We ran r2SCAN+rVV10 on one Kr atom in non-crystalline ZrO2 (at the minimum-energy site of one simulation cell, centre 2.08 Å from the closest atom of the guest-free glass, closest contact Kr···O = 2.70 Å) (remark: not checked against measurements; a learned potential made the glass) and found that its solution energy E_sol (gas-phase reference, negative = bound) is 1.94 eV and its zero-point correction to the dissolution energy is 0.03 eV.
We ran r2SCAN ΔSCF on r2SCAN+rVV10 geometries on a surface O atom (bonded to Si, and to Zr of the adsorbate; 0.5 Å below the adsorbate-free surface's top heavy atom; one of 3 alike) beside the adsorbed product of the step O-H* + (O)2ZrCl2* → (O)3ZrCl* + HCl (earlier: ZrCl4 binds at O-H and loses Cl as HCl, then the grafted group loses Cl as HCl to another O-H) on amorphous SiO2 surface with OH at an areal density of 4.1 nm⁻² (0.69 nm⁻² coverage) (remark: its lab check passed, but had no case like this; one small patch, and a learned potential made the glass; the surface is metastable, as it has a lower form; the product may have lower forms) and found that its EB(O 1s) (adsorbate-free surface E_vac = 0, calibrated to one experimental line) is 537.29 eV, its O 1s core-level shift with respect to the substrate line is -0.91 eV, its O 1s initial-state shift vs. the substrate line is -0.36 eV and its final-state term of ΔEB(O 1s) relative to the substrate peak is -0.55 eV.
When cleavage through a sheet of P on Si sites in the (100) plane of Si (space group Fd-3m) (1.69 P per nm² or 1 per 4 primitive cells of the plane, neutral cell, cut between atomic planes 1.36 Å apart) is calculated with r2SCAN+rVV10 on r2SCAN geometries (remark: not checked against measurements), the change in rigid work of separation per P atom relative to the pure crystal is -1.76 eV, the maximum traction under rigid separation (estimated at the r2SCAN peak-traction opening) is 32.2 GPa and the relative change in maximum cleavage stress with respect to the pristine crystal, estimated at the separation where the r²SCAN traction peaks is -5.0 %.
We ran PBEsol on Gd-doped polar orthorhombic Hf0.5Zr0.5O2 (Pca2₁) with Gd on 6.25% of cation sites and charge-compensating vacancies on 1.56% of O sites (biaxially strained (-1%) (111) film, single Hf15Zr15Gd2O63 SQS, coherent polarization reversal by exchange of the polar and nonpolar spacer layers) (remark: the same calculation in r2SCAN+rVV10 missed its lab check; real films switch at far lower fields) and found that its intrinsic coercive field from the maximum slope of the switching path, forward is 10.0 MV/cm and its backward-switching intrinsic Ec, from the steepest gradient of the energy–polarization path is 7.4 MV/cm.
When the reaction C2H5O* + H2O → EtOH + OH* at a full inhibitor layer of ethanol (bound by EtOH → C2H5O* + ½ H2; 5.9 per nm²) on bare molybdenum(110) (cell footprint 1.54 nm²) is calculated with optB88-vdW//r2SCAN+rVV10 (remark: r2SCAN+rVV10 missed its lab check on layers' densities and losses; the reference surface relaxed to a lower form), the reaction energy from the separated reactants to the adsorbed products is -0.56 eV, the reaction energy between isolated reactants and isolated products is 0.31 eV, the overall energy change from isolated reactants to isolated products (with annealing of the surface) is 0.13 eV and the desorption energy E_des of the gas-phase product is 0.87 eV.
When the decomposition of adsorbed SiF2N(CH3)2 to adsorbed SiFN(CH3)2 and adsorbed F on the silicon-terminated (10-11) face of hexagonal MoSi2 is calculated with optB88-vdW//rev-vdW-DF2 (remark: the same calculation in rev-vdW-DF2 missed its lab check; the surface itself rearranges; the barrier may be too low, as DFT didn't follow the whole path), the ETS − EIS, with the adsorbed reactant as initial state is 0.77 eV.
We ran B2GP-PLYP-D3(BJ)//ωB97X-D3(BJ) on the gas-phase electron-impact dissociative ionization Ga(SiCl3)Cl2 + e⁻ → Cl⁺ + Ga(SiCl3)Cl + 2e⁻ (remark: not checked against measurements) and found that its thermodynamic threshold energy at 0 K is 17.06 eV.
When AlCl3 on amorphous HfO2 with 6.7 OH/nm² (molecularly adsorbed at 0.84 per nm²) is calculated with r2SCAN+rVV10 (remark: one small patch, and a learned potential made the glass; a bond of the surface opens), the adsorbate net charge from Bader analysis is 0.02 e and the vacuum level shift upon adsorption is 0.70 eV.
When an O atom (of a hydroxyl; neighbours Ga at 2.02 Å (which has 6 O), In at 2.23 Å (5 O), In at 2.48 Å (5 O); H at 0.981 Å; 0.98 Å from the defect) at interstitial H (charge +1; as a hydroxyl; nearest metals In at 2.3 Å, Ga at 2.4 Å, In at 2.5 Å, Ga at 2.6 Å and Ga at 2.9 Å) in amorphous InGaZnO4 (a-InGaZnO4) is calculated with r2SCAN (remark: such values missed their lab check; a learned potential made the glass), the ¹⁷O NMR quadrupolar coupling parameter C_Q is -4.83 MHz and the ηQ is 0.28.
We ran PBEsol on bcc lithium (r2SCAN lattice parameters and atomic positions) and found that its average carrier speed at the Fermi level is 8.67 ×10⁵ m/s.
When a surface Si atom (bonded to 3 Co and 2 Si, and to O of the adsorbate; level with the adsorbate-free surface's top heavy atom) beside reacted acetic acid (split into C2H3O (on Co and Si) and OH (on Si)) on adsorbate-free (111) surface of CoSi2 with Si/Co/Si as its top three atomic layers (0.91 nm⁻² coverage) is calculated with r2SCAN ΔSCF on r2SCAN+rVV10 geometries (remark: its lab check passed, but had no case like this; other products may be lower), the binding energy Eb of the silicon 2p3/2 level with respect to the Fermi energy after calibration to one experimental line is 99.67 eV, the Si 2p3/2 core-level shift with respect to the substrate line is 0.28 eV, the Si 2p3/2 initial-state shift vs. the substrate line is 0.14 eV and the final-state term of ΔEB(Si 2p3/2) relative to the substrate peak is 0.14 eV.
We ran PBE0-D3(BJ) on r2SCAN+rVV10 geometries on one H2 molecule in amorphous Si3N4 (at one cell's bottleneck, in a ring of 5 Si and 5 N atoms, centred 1.87 Å from the nearest atom of the undisturbed glass, closest contact H to N 1.94 Å) (remark: not checked against measurements; a learned potential made the glass; for the intact gas, which may also react with the glass) and found that its permeation activation energy EP (maximum along the most favorable pathway through the glass, measured from the free gas) is 1.74 eV and its overall diffusion barrier along the optimal minimum-energy path (MEP) through the glass, referenced to the lowest-energy site is 1.84 eV.
When interstitial Cl in WO3 (space group P21/c) (in the growth that favours it most, with chemical potentials relative to the elements of -1.2 eV for Cl) is calculated with r2SCAN with HSE06 band edges (remark: a lower state may be missing; not checked against measurements), the formation energy (charge +3, Fermi level at VBM) is -1.44 eV, the formation energy (charge +2, Fermi level at VBM) is 0.32 eV, the formation energy (charge +1, Fermi level at VBM) is 1.47 eV, the formation energy (charge 0, Fermi level at VBM) is 4.39 eV, the formation energy (charge -1, Fermi level at VBM) is 6.46 eV and the formation energy (EF = Eg/2) is 3.03 eV.
We ran B3LYP-D4/C-PCM on the first intermediate formed when aqueous H3PO4 cleaves the Si-N bond of the silicon nitride model cluster Si(OH)3-NHSiF3 (3 further explicit waters, etchant at 1 mol/L, associative path; at this point: adduct) and found that its Si(central)–N(leaving) bond length is 1.742 Å.
When electron-impact dissociative attachment of TaF5(OH2) gas forming TaF4(OH2) and F⁻ is calculated with ωB97M-V//ωB97X-D3(BJ) (remark: not checked against measurements), the thermodynamic threshold energy at 0 K is 2.88 eV.
We ran r2SCAN+rVV10 on the reaction Ti-O + H2O → Ti-OH + H-O of one molecule with one Ti-O bond in non-crystalline SrTiO3 (at one 1.76 Å bond picked for a low transition state, with the attacked Ti bonded to 5 O, and the leaving O to 1 Ti and 2 Sr at angles of 96° and 141° to the bond, in the product) (remark: a learned potential made the glass; other bonds change too; the attacked bond doesn't fully break) and found that its partial charge of the attacked titanium from Bader analysis is 2.28 e, its leaving O Bader charge is -1.34 e, its Bader charge of the oxygen from the molecule is -1.38 e and its Bader charge of the transferred hydrogen is 0.60 e.